PBEsol run on Au1 Ca2 P1 (space group R3m) (remark: doubtful: the gap is so narrow that the bands may be inverted) finished: me* = 0.46 m_0
r2SCAN run on Mg2Cd2SeTe3 (space group Fmm2) finished: me* = 0.16 m_0
r2SCAN-L run on Ba2 Fe1 O6 Sb1 (space group Fm-3m) (remark: not the ground state) finished: me* = 0.59 m_0
PBEsol run on CsLiZnTe2 (space group P3m1) finished: me* = 0.13 m_0
BEEF-vdW run on Fr2Ga2As2O (space group C2/m) (remark: doubtful) finished: me* = 0.15 m_0
r2SCAN run on SnGe8Si3 (space group Pmm2) finished: me* = 0.28 m_0
r2SCAN run on Cs1 K1 Si1 Te4 Zn1 (space group I222) finished: me* = 0.40 m_0
WC run on Li2 Sr1 Te2 (space group P-3m1) finished: me* = 0.61 m_0
r2SCAN run on Al1 Ca1 Ga1 S4 (space group P4/nbm) finished: me* = 0.39 m_0
PBEsol run on K2 Mg1 S4 Zr1 (space group P2/m) finished: me* = 0.55 m_0
r2SCAN run on Ag1 B1 O4 Si1 (space group I-4) finished: me* = 0.50 m_0
rVV10 run on CuSbS4 (space group C2/c) finished: me* = 0.59 m_0
N12 run on Cu3 Na1 O2 (space group P2) finished: me* = 1.18 m_0
PBEsol run on K1 Rb3 S4 Tl4 (space group P3m1) finished: me* = 0.30 m_0
HSE06 run on Hg1 I1 O2 Sb1 (space group P21/m) (remark: doubtful: it relaxed to a cell whose proportions differ from the given one's by over 8%) finished: me* = 1.19 m_0
HSEsol run on Ca1 O8 Te1 Zr2 (space group Cmmm) finished: me* = 0.78 m_0
r2SCAN run on Cd2 Mg2 O5 S1 Zn2 (space group C2) finished: me* = 0.22 m_0
r2SCAN run on Ba1 Mg1 Te2 (space group Cmcm) finished: me* = 0.41 m_0
r2SCAN+SOC run on CsRbCa2Sb2 (space group P4mm) (remark: doubtful) finished: me* = 0.65 m_0
PBEsol run on Bi1 Cl1 S2 Zn1 (space group C2/m) (remark: doubtful) finished: me* = 0.47 m_0
r2SCAN run on Pb3 S2 Se1 (space group Immm) (remark: doubtful) finished: me* = 0.17 m_0
HSE06 run on Sc5Ga3N8 (space group R-3m) finished: me* = 0.45 m_0
LDA run on Cu3 Rb1 Se2 (space group P-3m1) (remark: doubtful: it relaxed to a cell whose proportions differ from the given one's by over 8%) finished: me* = 0.49 m_0
r2SCAN run on Cs1 Te1 Tl1 (space group P3m1) finished: me* = 0.86 m_0